{"compound": "L12 titanium trialuminide", "space_group": "Pm-3m", "method": "optB88-vdW", "DOS near E_F (about ±0.4 eV) [states/eV per atom]": 0.549}
{"compound": "Hf3Zr3IrSb2", "space_group": "P31m", "method": "HISS", "DOS near E_F (about ±0.4 eV) [states/eV per atom]": 0.475}
{"compound": "SrLaPt2P2", "space_group": "P63/mmc", "system": "neutral La-on-Pt antisite, 48-atom cell", "method": "DFT (PBEsol)", "DOS near E_F (about ±0.4 eV) [states/eV per atom]": 0.372}
{"compound": "ordered Zr0.5Ti0.5Se2", "space_group": "P2/m", "system": "Na_Zr, 1 in every 4 substituted", "method": "DFT-LDA", "DOS near E_F (about ±0.4 eV) [states/eV per atom]": 0.277}
{"compound": "Hf3ScAs2", "space_group": "P-4m2", "method": "r2SCAN meta-GGA", "remark": "doubtful", "DOS near E_F (about ±0.4 eV) [states/eV per atom]": 0.634, "ΔH_mix relative to Sc2As (P4/nmm) and Hf2As (P4/nmm) [meV/atom]": 71.97}
{"compound": "Ba3ScNb2O9", "space_group": "P-3m1", "method": "r2SCAN+SOC", "DOS near E_F (about ±0.4 eV) [states/eV per atom]": 0.213}
{"compound": "Ta12Sn3Au", "space_group": "Fm-3", "method": "DFT (PBEsol)", "DOS near E_F (about ±0.4 eV) [states/eV per atom]": 1.056, "isotropic shear modulus μ (Hill approximation) [GPa]": 49.78, "Hill Young's modulus E_H [GPa]": 137.8, "maximum phonon frequency at Γ (simulation cell) [cm⁻¹]": 202.0, "ΔH_mix relative to Ta3Sn (Pm-3n) and Ta3Au (Pm-3n) [meV/atom]": 19.92, "Poisson's ratio (Hill)": 0.384}
{"compound": "L12 Ni3Sn", "space_group": "Pm-3m", "method": "DFT (PBEsol)", "remark": "doubtful: the average over energy may be far from the value at the Fermi level itself, and can even change the other way", "DOS near E_F (about ±0.4 eV) [states/eV per atom]": 0.856}
{"compound": "CoNiAl6", "space_group": "P-6m2", "system": "Fe substituting for Ni, 1 in 4", "method": "r2SCAN meta-GGA", "DOS near E_F (about ±0.4 eV) [states/eV per atom]": 0.260}
{"compound": "ZrNb2N3", "space_group": "R32", "method": "r2SCAN+SOC", "DOS near E_F (about ±0.4 eV) [states/eV per atom]": 0.331}
{"compound": "cubic perovskite strontium ferrate(IV)", "system": "Nb_Sr, 1 in every 8 substituted", "method": "DFT (PBEsol)", "DOS near E_F (about ±0.4 eV) [states/eV per atom]": 0.331, "net spin magnetic moment per cell [μ_B]": 26.49, "maximum spin magnetic moment on a single atom [μ_B]": 2.765}
{"compound": "B2 CoGa", "space_group": "Pm-3m", "method": "WC", "DOS near E_F (about ±0.4 eV) [states/eV per atom]": 0.628}
{"compound": "W3Mo3Ni2", "space_group": "P4mm", "system": "neutral Ni-on-Mo antisite (next to 6 Mo, 4 Ni and 2 W), 32-atom cell", "method": "TASK", "DOS near E_F (about ±0.4 eV) [states/eV per atom]": 0.771}
{"compound": "Au6CuAl2", "space_group": "Fmmm", "system": "Pb substituting for Al, 1 in 6", "method": "r2SCAN meta-GGA", "DOS near E_F (about ±0.4 eV) [states/eV per atom]": 0.289}
{"compound": "WRu4Al3", "space_group": "I4/mmm", "system": "neutral Al-on-W antisite, 32-atom cell", "method": "OFR2", "DOS near E_F (about ±0.4 eV) [states/eV per atom]": 0.488}
{"compound": "η2-AlCu", "system": "Bi-on-Al substitution (next to 5 Al and 6 Cu), 1 in every 15 substituted", "method": "r2SCAN meta-GGA", "DOS near E_F (about ±0.4 eV) [states/eV per atom]": 0.235}